Simulation summary

gaseous Ni(EtCp)(CH3) by r2SCAN-D4//ωB97X-D3(BJ) (remark: the singlet is spin-contaminated, so the true gap may be twice this) => spin-state splitting (singlet minus triplet) 27.5 kJ mol⁻¹
gaseous V(CH3NCH2)(N(CH3)2)3 by PW6B95-D3(BJ)//ωB97X-D3(BJ) (remark: a ground state's spin is unsure) => spin-state splitting (singlet minus triplet) 13.1 kJ mol⁻¹